* AlAsS4 [P222]: HSE06 calculated lowest direct bandgap 3.07 eV, calculated electronic band gap Eg with SOC included 2.97 eV
* C₁₆H₁₈S₂ [P1̄]: HSE06 calculated lowest direct bandgap 4.17 eV, calculated electronic band gap Eg with SOC included 4.17 eV
* C₁₈H₁₆S₂ [P1̄]: HSE06 calculated lowest direct bandgap 2.43 eV, calculated electronic band gap Eg with SOC included 2.41 eV
* Sm₂TbIn₃Te₆ [C2/m]: HSE06 (remark: 4f levels left out) calculated lowest direct bandgap 1.03 eV
* NbMoS₄ [Cmm2]: HSE06 calculated lowest direct bandgap 0.75 eV
* C13H9BrN2O2 [P21]: HSE06 calculated lowest direct bandgap 2.89 eV, calculated electronic band gap Eg with SOC included 2.82 eV
* Mn₂Ti₂O₅Br₂ [I4/mmm]: HSE06 calculated lowest direct bandgap 3.12 eV
* Ba₃(BO₃)(PO₄) [P6₃mc]: HSE06 calculated lowest direct bandgap 5.00 eV, calculated electronic band gap Eg with SOC included 5.00 eV
* AgFeBr4 [P-42c]: HSE06 calculated lowest direct bandgap 2.62 eV
* LiYPtGe [F4̄3m]: HSE06 calculated lowest direct bandgap 1.31 eV, calculated electronic band gap Eg with SOC included 1.08 eV, calculated Eg^dir (with SOC) 1.15 eV
* α-NbO(PO₄): HSE06 calculated lowest direct bandgap 5.20 eV, calculated electronic band gap Eg with SOC included 4.97 eV
* InAlSb₂ [R3m]: HSE06 calculated lowest direct bandgap 1.17 eV, calculated electronic band gap Eg with SOC included 0.92 eV, calculated Eg^dir (with SOC) 0.92 eV